- orthorhombic silica (Pna21, no. 33), (100) facet, film thickness 5.1 Å: DFT (LDA) (remark: doubtful: it includes the strain energy of another functional's geometry) surface energy 0.8 J/m2; vs expt.: SiO2 (phase not stated): mean surface energy 0.287 J/m²
- tetragonal tetrapalladium sulfide (P-421c, no. 114), (001) facet, film thickness 8.3 Å: DFT-PBEsol surface energy 1.6 J/m2
- tetragonal TaVRu2 (P4/mmm, no. 123), (110) facet, film thickness 4.1 Å: DFT (LDA) (remark: doubtful: it includes the strain energy of another functional's geometry) surface energy 3.0 J/m2
- orthorhombic CuSn4 (Ccce, no. 68), (110) facet, film thickness 8.5 Å: DFT-PBE surface energy 0.4 J/m2
- Ga3AsSb2 (P3m1), (11-20) surface, 8.6 Å film: DFT-PBE surface energy 0.4 J/m2
- orthorhombic Co3Pd (Imm2, no. 44), (100) facet, film thickness 6.4 Å: SevenNet-l3i5 (machine-learned potential) surface energy 2.3 J/m2
- γ-SnF2 (P41212), (001) surface, 12.4 Å film: DFT (LDA) (remark: doubtful: it includes the strain energy of another functional's geometry) surface energy 0.3 J/m2
- Y2BiO2 (I4/mmm), (100) surface, 9.7 Å film: rev-vdW-DF2 (remark: doubtful: it includes the strain energy of another functional's geometry) surface energy 1.1 J/m2